Computed values

## 27R-SiC (space group R3m), -0.5% biaxial strain in the (0001) plane
Vashishta (force field) results
strain energy per atom: 0.733 meV per atom
mean biaxial stress (tension positive): -2.319 GPa

## MgZnO2 (space group R-3m), +2% uniaxial strain along [0001], other dimensions held
MACE-MPA-0 (machine-learned potential) results
strain energy per atom: 3.676 meV per atom
longitudinal stress in uniaxial tension (+) or compression (−): 5.854 GPa

## HfSSe (space group P3m1), uniaxial strain ε = +4.5% along [0001]
PBE+D3(BJ) results
strain energy per atom: 4.695 meV per atom
longitudinal stress in uniaxial tension (+) or compression (−): 1.376 GPa

## ordered Ba0.5Sr0.5ZrO3 (space group P4/mmm), biaxial ε∥ = -0.75%, (001) plane
PET-MAD-S 1.6 (machine-learned potential) results
strain energy per atom: 1.880 meV per atom
mean biaxial stress (tension positive): -2.821 GPa

## molybdenum disulfide, 2D sheet, uniaxial strain of +1% parallel to the shortest primitive vector, no Poisson relaxation
LDA results
strain energy per atom: 1.298 meV per atom
uniaxial stress as force per unit width (positive for tension): 1.441 N/m

## hafnium silicate (space group P21), biaxial ε∥ = -1%, (001) plane
MACE-MPA-0 (machine-learned potential) results
strain energy per atom: -0.033 meV per atom
mean biaxial stress (tension positive): -0.101 GPa

## ordered ZnS0.5Se0.5 (space group P3m1), uniaxial strain ε = +3% along [11-20]
MACE-MPA-0 (machine-learned potential) results
strain energy per atom: 4.465 meV per atom
longitudinal stress in uniaxial tension (+) or compression (−): 2.146 GPa

## TiTaNi2Al4 (space group Pmm2), +1.5% shear strain between [001] and [010]
EAM (force field) results
remark: doubtful: it relaxed to a cell whose proportions differ from the given one's by over 8%
strain energy per atom: 0.089 meV per atom
σ_shear: 0.116 GPa

## ordered Hg0.5Zn0.5Cl2, 2D sheet, ΔL/L0 = +3% along the in-plane direction orthogonal to a shortest lattice vector, other dimensions clamped
GGA-PBE results
strain energy per atom: 2.772 meV per atom
uniaxial stress as force per unit width (positive for tension): 0.750 N/m

## half-Heusler TiPtSn (space group F-43m), +3% biaxial strain in the (001) plane, other dimensions held
CHGNet 0.3.0 (machine-learned potential) results
strain energy per atom: 22.74 meV per atom
mean biaxial stress (tension positive): 6.167 GPa

## fluorite calcium fluoride, (001)-plane biaxial strain: -3%, cell clamped out of plane
GGA-PBEsol results
strain energy per atom: 19.25 meV per atom
mean biaxial stress (tension positive): -7.418 GPa

## HfSn2 (space group P6222), biaxial ε∥ = +2.4%, (0001) plane
r2SCAN+SOC results
remark: doubtful
strain energy per atom: 16.93 meV per atom

## beta-gallium oxide (space group C2/m), (001)-plane biaxial strain: +3%, cell clamped out of plane
GGA-PBE results
strain energy per atom: 20.80 meV per atom
mean biaxial stress (tension positive): 9.907 GPa

## RbNb2O5 (space group Cmmm), -2.25% biaxial strain in the (001) plane, other dimensions held
PET-MAD-S 1.6 (machine-learned potential) results
strain energy per atom: 17.10 meV per atom
mean biaxial stress (tension positive): -10.05 GPa

## rock-salt SnTe (space group Fm-3m), +2% biaxial strain in the (110) plane
PBE+SOC results
strain energy per atom: 6.251 meV per atom
mean biaxial stress (tension positive): 1.441 GPa

## rock-salt InN (space group Fm-3m), +1.5% shear strain between [110] and [001]
LDA results
strain energy per atom: 1.115 meV per atom
σ_shear: 1.938 GPa

## CZTSe (space group I-42m), biaxial ε∥ = +4.5%, (001) plane
MACE-MPA-0 (machine-learned potential) results
strain energy per atom: 16.54 meV per atom
mean biaxial stress (tension positive): 2.360 GPa

## cubic Laves phase TiCo2, uniaxial strain ε = +3% along [001]
r²SCAN results
remark: doubtful: it includes the strain energy of another functional's geometry
strain energy per atom: 7.167 meV per atom

## ordered PbZr0.5Ti0.5O3 (space group Pmm2), sheared by +2.25% between the [100] and [001] axes
GGA-PBE results
strain energy per atom: 0.039 meV per atom
σ_shear: 0.268 GPa

## beta-quartz silica, uniaxial strain ε = -4.5% along [1-100]
GGA-PBEsol results
strain energy per atom: 10.69 meV per atom
longitudinal stress in uniaxial tension (+) or compression (−): -5.068 GPa

## A7 antimony, (0001)-plane biaxial strain: +2.25%, cell clamped out of plane
LDA results
strain energy per atom: 10.53 meV per atom
mean biaxial stress (tension positive): 2.830 GPa

## KInOSe (space group Pmm2), +2.4% axial strain along [100] at fixed cross-section
MACE-MPA-0 (machine-learned potential) results
strain energy per atom: 3.131 meV per atom
longitudinal stress in uniaxial tension (+) or compression (−): 1.587 GPa

## ZnCdSeTe (space group Pmm2), +2% uniaxial strain along [010]
PET-OMat-S (machine-learned potential) results
strain energy per atom: 1.920 meV per atom
longitudinal stress in uniaxial tension (+) or compression (−): 1.025 GPa

## ordered In0.5Ga0.5N (space group Pmc21), -1.5% axial strain along [001] at fixed cross-section
GGA-PBE results
strain energy per atom: 2.982 meV per atom